According to r2SCAN meta-GGA, an O vacancy near the o-Hf0.5Zr0.5O2(100)/a-Al2O3 interface (0.8 Å into the orthorhombic Hf0.5Zr0.5O2 from interface 1, at a site bonded to 1 Al + 1 Hf + 1 Zr) (remark: one site in one model; the same calculation in HSE06 missed its lab check) has an E(+2/+1) − E_v, orthorhombic Hf0.5Zr0.5O2 of 3.65 eV and an E(+1/0) − E_v, orthorhombic Hf0.5Zr0.5O2 of 3.90 eV.
According to HSE06 hybrid DFT, Zr on Si's site near the interface of orthorhombic Hf0.5Zr0.5O2(100) on amorphous SiO2 (1.1 Å into the amorphous SiO2 from interface 1, at a site bonded to 4 O) (remark: one site in one model; one charge is only metastable; this method missed its lab check) has an E(0/-1) − E_v, orthorhombic Hf0.5Zr0.5O2 of 5.60 eV, a (0/-1) charge transition level relative to the o-Hf0.5Zr0.5O2 CBM, measured downward of -0.04 eV, a thermodynamic charge-state transition energy (0/-1) measured from the valence band top of amorphous SiO2 of 6.14 eV and a (0/-1) charge transition level below the CBM of amorphous SiO2 of 1.33 eV.